Computed values

With r2SCAN meta-GGA, we obtain for hexagonal B4Co11Dy3 (P6/mmm) a percentage spin polarisation at EF without 4f moments of -36.